Simulation summary

The reaction O-H* + MoCp2H2 → O-MoH2(C5H5)* + CpH (MoCp2H2 = bis(cyclopentadienyl)dihydridomolybdenum) on hydroxylated m-ZrO<sub>2</sub>(-111) with 4.5 bridging OH/nm² (1.33 nm² cell) was studied in r2SCAN+rVV10, where its product-state length of the newly formed Mo–O bond equals 1.89 Å. Within DFT-PBEsol, the band of the Si-Si stretch of SiH3 bonded to Si (mixed with the motion of the slab's own bonds; 2 modes per cell) at the reacting site after the step Si2H6(g) → SiH3* + SiH3* (at the two atoms of one dimer (bare Si and bare Si)) on otherwise H-covered Si0.25Ge0.75(001)-2×1 (2.5 nm² cell) (remark: not checked against measurements; the product may have lower forms) is found to have an infrared intensity I<sub>⊥</sub> (per cell, field perpendicular to the surface plane) of 0.0 km/mol. Within transition-state theory on rev-vdW-DF2//r2SCAN+rVV10, the reaction Hf(NMe2)4 → Hf(NMe2)3* + NMe2* (Hf(NMe2)4 = tetrakis(dimethylamido)hafnium) at a full inhibitor layer of acetylacetone (enol) (bound by Hacac → C5H7O2* + ½ H2; 2.4 per nm²) on bare Pt(111) slab (1.67 nm² cell, gas at 10 Pa) (remark: not checked against measurements; from a constrained structure, not a true saddle; other bonds change too; the inhibitors move aside, over an unknown barrier; the product can fall back, so it assumes a further step that takes 1 s; with estimated vibrations) is found to have a log10(net TOF / s⁻¹) at 150 °C, without competing reactions of -18.3, a log10(net TOF / s⁻¹) at 250 °C, without competing reactions of -18.0 and a log10(net TOF / s⁻¹) at 350 °C, without competing reactions of -18.1. zinc blende ZnO with Cd on 4.17% of the cation sites (stress-free, one quasi-random Zn46Cd2O48 cell) was studied in HSE06 on r2SCAN+rVV10 geometries (remark: not checked against measurements), where its energy above the wurtzite phase equals 22.9 meV per formula unit. Within DFT-PBEsol, the band of the symmetric Si-H stretch of SiH3 bonded to Ge (one mode per cell) at the reacting site before the step SiH3* → SiH* + H2(g) (at two bonded surface atoms (Ge-SiH3 and Ge-H)) on otherwise H-covered Si(110) (1.3 nm² cell) (remark: not checked against measurements; rough, from few k-points) is found to have an in-plane IR intensity per cell (x + y) of 1.0 km/mol. Within r2SCAN+rVV10//rev-vdW-DF2, an overlayer of CO on Si-terminated NbSi<sub>2</sub>(10-12) (1.53 nm² cell) (remark: not checked against measurements) is found to have an average adsorption energy per adsorbate at a coverage of 9.8 nm⁻² (negative if bound) of -1.01 eV and an average adsorption energy per adsorbate at a coverage of 11.7 nm⁻² (negative if bound) of -0.86 eV. the reaction SiH3SiH* → SiH3* + SiH* on Si-terminated tetragonal WSi2(112) was studied in rev-vdW-DF2 (remark: this method missed its lab check), where its E<sub>a</sub> from the adsorbed reactant equals 0.63 eV. Within B2GP-PLYP-D3(BJ)//ωB97X-D3(BJ), electron attachment to an isolated RhH(PF<sub>3</sub>)<sub>2</sub> molecule with dissociation into neutral RhH(PF<sub>3</sub>) and the PF<sub>3</sub>⁻ anion (remark: not checked against measurements) is found to have a thermochemical onset at 0 K of 1.96 eV.